[rev-vdW-DF2//r2SCAN+rVV10] bare Ru(0001), reaction iPrOH → C3H7O* + H* (by C-H scission; iPrOH = isopropanol), 1.01 nm² cell (remark: not checked against measurements): adsorbed-product state energy with respect to the isolated reactants (with annealing of the surface) = -1.11 eV
[rev-vdW-DF2] the reaction C2H4* → CH2CH* + H* on Sc/Si-terminated ScSi(010) (axes c < a < b) (remark: not checked against measurements): reaction energy with each species adsorbed separately = 0.11 eV
[r2SCAN+rVV10] Cu₂O(100) with a bridging OH density of 5.6 nm⁻², as a model of the native oxide on Cu, reaction C5H7O2* + H2 → Hacac + H* at a full inhibitor layer of acetylacetone (enol) (bound by Hacac + OH* → C5H7O2* + H2O; 2.8 per nm²), slab cell with a surface area of 1.43 nm² (remark: this method missed its lab check on layers' densities and losses): reaction energy to the adsorbed products, relative to the separated reactants = -0.19 eV, reaction energy from the separated reactants to the separated products = 0.47 eV, desorption energy of the gaseous by-product = 0.66 eV
[r2SCAN+rVV10] pristine Mo(110), reaction Si(nBu)(OH)3 → C4H11O3Si* + H* (by O-H scission; Si(nBu)(OH)3 = butyltrihydroxysilane), slab cell with a surface area of 1.12 nm² (remark: not checked against measurements): adsorbed-product state energy with respect to the isolated reactants (with annealing of the surface) = -3.56 eV
[rev-vdW-DF2//r2SCAN+rVV10] amorphous MoO3 with 4.1 OH per nm² (a model of molybdenum's native oxide), reaction [C4H9S]* + MoCl5 → Cl* + [C4H9S]MoCl4 at a full inhibitor layer of butanethiol (bound by BuSH + OH* → C4H9S* + H2O; 4.1 per nm²), 1.46 nm² cell (remark: not checked against measurements; one patch of a glass that a learned potential made): reaction energy from the separated reactants to the separated products = -0.26 eV
[rev-vdW-DF2] the reaction cyclo[CH(SiCl)CHCHCHCH]* → cyclo[CH(Si)CHCHCHCH]* + Cl* on Co/Si-terminated CoSi2(110) (remark: not checked against measurements): reaction energy with each species adsorbed separately = 0.17 eV
[r2SCAN+rVV10//rev-vdW-DF2] splitting of cyclo[CCH₂CCHCHCHCHCH] into cyclo[CCCH₂CCHCHCHCH] and atomic hydrogen on silicon-terminated PtSi(011) (all species adsorbed, axes b < a < c) (remark: not checked against measurements): reaction energy with each species adsorbed separately = 0.32 eV
[r2SCAN+rVV10] AlN(0001), with three F for every four top Al atoms, etch step *AlF + *N + HF(g) + H2O(g) → *AlF-F + *N-H + H2O(g) (HF splitting its H-F bond over AlF and N, with H2O as the proton's relay), before the step, one N at the site has bonded Al neighbors at 1.91, 1.93, 1.94 and 1.95 Å, simulation cell area 1.00 nm² (remark: not checked against measurements; other bonds change too; the polar slab has an unscreened field): reaction energy from separated reactants to separated products at the most favorable site found = -1.15 eV
[rev-vdW-DF2//r2SCAN+rVV10] OH-terminated amorphous SiO₂ (4.1 OH nm⁻²), reaction O-H* + Ru(PhEt)(Et-chd) → O-Ru(PhEt)(Et-chd·H)* (Ru(PhEt)(Et-chd) = (1-ethyl-1,4-cyclohexadiene)(ethylbenzene)ruthenium) at a full inhibitor layer of butylphosphonic acid (bound by BuPO3H2 + OH* → PC4H10O3* + H2O; 3.4 per nm²), less one molecule per cell,, slab cell with a surface area of 1.45 nm² (remark: not checked against measurements; a spectator ligand has slipped on or left its metal; one patch of a glass that a learned potential made; the slab has a lower form): reaction energy to the adsorbed products, relative to the separated reactants = 1.14 eV
[optB88-vdW//rev-vdW-DF2] the reaction AlF* + H* → Al* + HF* on Al/Ni-terminated NiAl(110) (remark: this method puts whole depositions too far uphill): reaction energy with each species adsorbed separately = 2.38 eV
[rev-vdW-DF2//r2SCAN+rVV10] pristine W(110), reaction RuCpEt(CO)2 → C9H9O2Ru* + H* (by C-H scission; RuCpEt(CO)2 = dicarbonyl(cyclopentadienyl)(ethyl)ruthenium), slab cell with a surface area of 1.13 nm² (remark: not checked against measurements): adsorbed-product state energy with respect to the isolated reactants (with annealing of the surface) = -4.57 eV
[rev-vdW-DF2] reaction MoI₄* + SiCl₃* → MoI₃* + SiCl₃I* on the Si-terminated Mo₃Si(110) surface (remark: this method puts whole depositions too far uphill; an adsorbed state has a lower form, perhaps behind a barrier): reaction energy with each species adsorbed separately = 0.57 eV
[r2SCAN+rVV10//rev-vdW-DF2] SiI₂(ads) → SiI(ads) + I(ads) on the Cu(111) surface (remark: not checked against measurements): reaction energy with each species adsorbed separately = -0.65 eV
[ωB97M-V//r2SCAN+rVV10] Si(100)-(2×1), with one OH and one H on each dimer, and every OH on the same side of the row, reaction O-H* + O-AlCl2* → (O)2AlCl* + HCl (later ligand exchange; following O-H* + AlCl3 → O-AlCl2* + HCl; the grafted Al is bonded to one O and one OH of the surface), 1.18 nm² cell (remark: not checked against measurements): energy of reaction to the separated products = 1.58 eV, energy change of reaction up to the adsorbed products = 1.06 eV, desorption energy of the gaseous product = 0.52 eV
[optB88-vdW//rev-vdW-DF2] *AlHF₂ → *AlHF + *F on Al₃Ti(110) (Al-terminated) (remark: this method puts whole depositions too far uphill): reaction energy with each species adsorbed separately = 0.49 eV
[RPBE//rev-vdW-DF2] the reaction SiH3Cl* → SiH2Cl* + H* on Si-terminated TiSi(210) (axes b < c < a) (remark: not checked against measurements): reaction energy with each species adsorbed separately = 0.03 eV
[rev-vdW-DF2] reaction Ir(acac)* → Ir(CH3C(O)CHC(CH2)O)* + H* on Al/Ir-terminated IrAl(110), acac: acetylacetonate (remark: this method puts whole depositions too far uphill): reaction energy with each species adsorbed separately = -0.42 eV
[PBE0-D3(BJ) on r2SCAN+rVV10 geometries] Al₂SiO₅ glass, reaction Si-O + NH3 → Si-NH2 + H-O of one molecule with one Si-O bond, one typical site, d(Si–O) = 1.57 Å, ∠Si–O–Al = 162°, attacked Si coordination 4 O, leaving O coordination 1 Si + 1 Al (remark: the same calculation in r2SCAN+rVV10 missed its lab check on reaction energies; a learned potential made the glass; other bonds change too; the search is unsure in glasses with a metal; the attacked bond doesn't fully break): energy of reaction from the separated gas molecule and glass, negative when energetically favored = 0.81 eV
[rev-vdW-DF2] the reaction Ir(cyclo[CCH2CH2CHCHCH2CH2CH])(MeCp)* → Ir(MeCp)* + cyclo[CCH2CH2CHCHCH2CH2CH]* on Ir(211) (remark: this method puts whole depositions too far uphill): reaction energy with each species adsorbed separately = -0.39 eV
[optB88-vdW//rev-vdW-DF2] surface reaction AlH(CH₃)Br_ads → AlHBr_ads + CH₃_ads on Al₃Ta(110), Al termination (remark: this method puts whole depositions too far uphill): reaction energy with each species adsorbed separately = 0.69 eV
[r2SCAN+rVV10//rev-vdW-DF2] elementary step CH₂CCH* → CH₂CC* + H* on β-Mo₂N(001) (Mo/N termination) (remark: not checked against measurements; the program warned about an electronic state): reaction energy with each species adsorbed separately = -0.17 eV
[r2SCAN on r2SCAN+rVV10 geometries] fluorosilicate glass (SiOF) with 7% F (modelled as Si36F8O68), reaction Si-F + HF → Si-F + HF of one molecule with one Si-F bond, at one 1.58 Å bond picked for a low transition state, with the attacked Si bonded to F at 1.58, O at 1.60, O at 1.61 and O at 1.61 Å, and the leaving F to Si at 1.58 Å, the 1st of 2 such (remark: the same calculation in r2SCAN+rVV10 missed its lab check on reaction energies; the glass is a bond-switching model; an exchange, so it measures only a rearrangement of the glass): E_products − E_reactants (free molecule and empty glass as reactants, byproduct removed to the gas phase) = 0.00 eV
[optB88-vdW//rev-vdW-DF2] SiCl₃CH₃(ads) → CH₃(ads) + SiCl₃(ads) on Si-terminated t-WSi₂(112) (remark: not checked against measurements): reaction energy with each species adsorbed separately = -1.16 eV
[optB88-vdW//rev-vdW-DF2] *SiClF → *SiF + *Cl on NbSi₂(10-12) (Si-terminated) (remark: not checked against measurements): reaction energy with each species adsorbed separately = -0.65 eV